Calculated properties

compound & space group & case & theory & remark & result \\
\hline
AlZn$_{2}$AgSe$_{4}$ & I$\bar{4}$2m & (101) surface plane, top layer a half layer of Ag, then Se, from the bulk band edges & r2SCAN & - & CBM depth below vacuum 4.2 eV \\
Co2SeS & P2 & - & r2SCAN+rVV10 & - & shortest distance between atoms in adjacent layers 3.59 angstrom \\
scandium monotelluride (ScTe) & P6$_{3}$/mmc & (10$\bar{1}$0) surface plane, top layer Te (out of Sc$_{2}$Te), then 2 Sc (out of Sc$_{2}$Te) and 2 Te & r2SCAN & - & mean tensile surface stress (τ$_{11}$ + τ$_{22}$)/2 0.6 N/m \\
titanium disulfide (TiS$_{2}$) & R$\bar{3}$m & S self-interstitial & r2SCAN+rVV10 with HSE06 band edges & - & charge-state transition level (0/2+) referenced to the VBM 0.38 eV; charge-state transition level (0/2+) under the CBM 0.28 eV \\
V$_{4}$Al$_{2}$O$_{9}$ & C2/c & (100) surface plane, top layer O, then V$_{2}$O$_{2}$, from the bulk band edges & r2SCAN+U & - & CBM depth below vacuum 4.6 eV \\
AgP$_{15}$ & P$\bar{1}$ & S-on-P substitution, 2i position, fractional coordinates 0.37, 0.55, 0.63 & r2SCAN+rVV10 with HSE06 band edges & further charges may be stable & PL band width W(300 K) for hole capture by the -1 state 0.27 eV \\
vanadium dioxide (VO$_{2}$) & Pbca & (010) surface plane, top layer O, then V & r2SCAN & - & mean tensile surface stress (τ$_{11}$ + τ$_{22}$)/2 -3.1 N/m \\
Bi$_{2}$Pd$_{4}$Zr$_{3}$Sb$_{2}$ & I$\bar{4}$2m & (101) surface plane, top layer Pd, then ZrSb, from the bulk band edges & HSE06 & - & ionization potential 4.3 eV \\
Sr2RhSbO6 & P21/c & Rh on Sr's site, in the growth that favours it most & r2SCAN with HSE06 band edges & - & formation energy in the +1 charge state with the Fermi level at the valence band maximum 1.96 eV; formation energy in the 0 charge state with the Fermi level at the valence band maximum 3.29 eV; formation energy in the -1 charge state with the Fermi level at the valence band maximum 6.09 eV \\
MoTaC & P4/nmm & (100) surface plane, top layer MoTaC, then MoTaC & r2SCAN & - & E$_{surf}$ 3.3 J m⁻² \\
SnRu$_{2}$La$_{5}$ & I4/mcm & (101) surface plane, top layer La, then Ru & r2SCAN & - & electron work function 2.6 eV \\
IrRhSr$_{2}$O$_{6}$ & C2/m & (310) surface plane, top layer Sr, then O & r2SCAN & - & local magnetic moment of the topmost Ir atoms 0.54 μ_B; local magnetic moment of the topmost Rh atoms 0.42 μ_B \\